{"compound": "Ga2Al4P3As3", "space_group": "P3m1", "method": "r2SCAN", "directionally averaged hole effective mass (harmonic mean) [m₀]": 0.341}
{"compound": "Hf2S", "space_group": "P63/mmc", "system": "+1.2% biaxial strain in the (10-10) plane", "method": "HSE06", "strain energy per atom [meV per atom]": 4.986, "mean in-plane stress σ∥ (positive = tensile) [GPa]": 3.368}
{"compound": "AlCrNiTi", "space_group": "F-43m", "system": "+2.4% uniaxial strain along [001], other dimensions held", "method": "MACE-MPA-0 (machine-learned potential)", "strain energy per atom [meV per atom]": 4.658, "applied uniaxial stress (σ > 0 for tension) [GPa]": 4.365}
{"compound": "MgCd4S2Se3", "space_group": "Imm2", "system": "+1.5% biaxial strain in the (001) plane", "method": "PBEsol", "min. optical phonon freq. at Γ (imag. as negative) [1/cm]": 36.40}